DFT results

With DD-r2SCAN, we obtain for the (Si_{C} + O_{i}) complex in 4H-SiC (ground-state configuration in each charge state) (remark: not checked against measurements) a relaxation volume in charge state -2 with the Fermi level at the valence band maximum of 24.7 Å^3, an Ω_rel for q = -2 with EF at the conduction-band minimum of 23.7 Å^3, a linear strain dependence of the formation energy under in-plane biaxial tension on (001), defect charge -2, Fermi level pinned at the valence band edge of -540 meV/%, a strain derivative of the defect formation energy for uniaxial stress along [100] (tensile strain positive), charge state -2, EF at the VBM, minimum over defect orientations of -217 meV/% and a max ∂E_form/∂ε for [100] uniaxial stress, tension positive, maximum taken over orientations, charge state q = -2, εF = VBM of -215 meV/%.
With HSE06, we obtain for Sc on Al's site next to interstitial H in wurtzite AlN [P63mc] (in its lowest form at each charge) (remark: not checked against measurements) a relaxation volume in charge state +1 with the Fermi level at the valence band maximum of 8.8 Å^3, an Ω_rel for q = +1 with EF at the conduction-band minimum of 15.8 Å^3, a linear strain dependence of the formation energy under in-plane biaxial tension on (001), defect charge +1, Fermi level pinned at the valence band edge of -108 meV/%, a strain derivative of the defect formation energy for uniaxial stress along [100] (tensile strain positive), charge state +1, EF at the VBM, minimum over defect orientations of -47 meV/% and a max ∂E_form/∂ε for [100] uniaxial stress, tension positive, maximum taken over orientations, charge state q = +1, εF = VBM of -34 meV/%.